DFT results

GGA-PBEsol gives neutral niobium on the ruthenium site (site 1 of 2) in Nb5Ru3 (No. 123) (32-atom cell, Ru-rich) a defect formation energy of -0.18 eV.
r²SCAN gives neutral zirconium on the tantalum site in ZrTiTa2Si8 (No. 38) (36-atom cell, from the pure elements) a defect formation energy of -1.13 eV.
PET-MAD-S 1.6 (machine-learned potential) predicts that a neutral Al vacancy (3-fold site) in Ba5Al5Si (P-6m2) (44-atom cell, from the pure elements) has a defect formation energy of 1.19 eV.
r²SCAN gives a neutral tin vacancy in Zr4GaSnN2 (No. 187) (32-atom cell, from the pure elements) (remark: doubtful) a defect formation energy of 2.03 eV.
GGA-PBEsol gives neutral tellurium on the selenium site (site 2 of 5) in Cd8Se7Te (No. 6) (32-atom cell, from the pure elements) a defect formation energy of 0.42 eV.
r²SCAN gives a neutral K vacancy (6-fold site) in K2N2O5 (P1) (54-atom cell, from the pure elements) a defect formation energy of 4.47 eV.
r²SCAN gives a neutral Na interstitial in Cs2NaVI6 (P-3m1) (30-atom cell, from the pure elements) (remark: doubtful: the cells may be in different spin or electronic states, so their differences needn't come from the stated change) a defect formation energy of -2.23 eV.
GGA-PBEsol predicts that a neutral gallium vacancy (site 3 of 3) in Ga7N3As4 (No. 146) (42-atom cell, from the pure elements) has a defect formation energy of 3.03 eV.
r2SCAN+SOC predicts that a neutral titanium vacancy (3-fold site) in Ti4SnN2O (No. 187) (32-atom cell, from the pure elements) (remark: doubtful: it includes the strain energy of another functional's geometry) has a defect formation energy of 1.87 eV.
MACE-MPA-0 (machine-learned potential) predicts that neutral tin on the calcium site (site 1 of 2) in Ca2SnBiO6 (No. 146) (30-atom cell, from the pure elements) has a defect formation energy of 1.46 eV.
BEEF-vdW gives a neutral Zn vacancy (site 3 of 3) in Ba2Zn4Ga3Si (P-4m2) (30-atom cell, from the pure elements) (remark: doubtful: it includes the strain energy of another functional's geometry) a defect formation energy of 0.80 eV.
MACE-MPA-0 (machine-learned potential) gives a neutral sulfur vacancy (next to 3 Zr) in a sheet of Zr3TiS8 (36-atom cell, from the pure elements) a defect formation energy of 2.10 eV.
GGA-PBEsol gives neutral lithium on the iron site (site 2 of 2) in Li4Fe3CoO8 (No. 12) (32-atom cell, from the pure elements) (remark: doubtful: the cells may be in different spin or electronic states, so their differences needn't come from the stated change) a defect formation energy of -2.36 eV.
GGA-PBEsol gives a neutral gold vacancy in HfAu2 (No. 139) (27-atom cell, Hf-rich) a defect formation energy of 0.75 eV.
GGA-PBEsol gives a neutral tantalum vacancy in TaW5Mo2 (No. 55) (32-atom cell, from the pure elements) (remark: doubtful) a defect formation energy of 4.54 eV.
SevenNet-l3i5 (machine-learned potential) gives a neutral scandium vacancy (site 1 of 2) in YScAlN3 (No. 156) (48-atom cell, from the pure elements) a defect formation energy of 7.72 eV.
TM predicts that a neutral Mo vacancy (site 4 of 4) in Mo2STe3 (P3m1) (36-atom cell, from the pure elements) (remark: doubtful: it includes the strain energy of another functional's geometry) has a defect formation energy of 3.66 eV.
MACE-MPA-0 (machine-learned potential) gives a neutral zinc vacancy in Fe2IrZn (No. 65) (32-atom cell, from the pure elements) a defect formation energy of 1.50 eV.
WC gives neutral calcium on the palladium site (4-fold site) in Ca2PtPd3Si4 (No. 115) (40-atom cell, from the pure elements) (remark: doubtful: it includes the strain energy of another functional's geometry) a defect formation energy of 1.60 eV.
r²SCAN predicts that a neutral Ni vacancy in Ni6In2N (Fm-3m) (36-atom cell, from the pure elements) has a defect formation energy of 0.58 eV.
HSE06 gives neutral sulfur on the silver site in NaAgGa2S4 (No. 82) (32-atom cell, from the pure elements) (remark: doubtful: it includes the strain energy of another functional's geometry) a defect formation energy of 2.31 eV.
HSE06 predicts that neutral copper on the cobalt site in CoCuAl6 (No. 47) (32-atom cell, from the pure elements) (remark: doubtful: it includes the strain energy of another functional's geometry) has a defect formation energy of 0.36 eV.
LDA predicts that a neutral silver vacancy in YAgS2 (No. 62) (32-atom cell, from the pure elements) (remark: doubtful: it includes the strain energy of another functional's geometry) has a defect formation energy of 1.22 eV.
optB88-vdW predicts that a neutral nickel vacancy in MoPtNi2 (No. 139) (32-atom cell, from the pure elements) (remark: doubtful: it includes the strain energy of another functional's geometry) has a defect formation energy of 1.48 eV.
GGA-PBEsol gives neutral gold on the palladium site in ZrRhPdAu (No. 47) (32-atom cell, from the pure elements) a defect formation energy of 1.18 eV.
HSE06 gives a neutral Ge vacancy (site 3 of 9) in Sn4Ge9Si3 (P1) (32-atom cell, from the pure elements) (remark: doubtful: it includes the strain energy of another functional's geometry) a defect formation energy of 2.00 eV.
GGA-PBEsol gives neutral silicon on the germanium site in Zr2Ti2GeSi (No. 99) (24-atom cell, from the pure elements) a defect formation energy of -0.06 eV.
r²SCAN predicts that a neutral fluorine interstitial in Hf2ZrTiO8 (No. 111) (24-atom cell, from the pure elements) has a defect formation energy of 0.57 eV.
r²SCAN gives neutral silicon on the cobalt site in ThCr2Si2-type LaCo2Si2 (25-atom cell, from the pure elements) a defect formation energy of 0.90 eV.
MACE-MPA-0+D3(BJ) (machine-learned potential) gives a neutral S vacancy (next to 3 Sb and 3 Sr) in Sr3Sb2S4Te2 (R-3m) (33-atom cell, from the pure elements) a defect formation energy of 2.66 eV.
LDA gives a neutral sulfur vacancy in Zn4S2SeTe (No. 115) (32-atom cell, from the pure elements) (remark: doubtful: it includes the strain energy of another functional's geometry) a defect formation energy of 3.95 eV.
PET-MAD-S 1.6 (machine-learned potential) predicts that neutral gold on the yttrium site in Ca2YAu3 (No. 65) (24-atom cell, from the pure elements) has a defect formation energy of 0.28 eV.